Simulation summary

| Compound | Space group | Functional | Remark | Mixing energy relative to GeSSe and SiSSe in the Cc structure [meV atom⁻¹] |
|---|---|---|---|---|
| SiGeS2Se2 | P1, No. 1 | r2SCAN+D3(BJ)-ATM | doubtful: it includes the strain energy of another functional's geometry | -4.374 |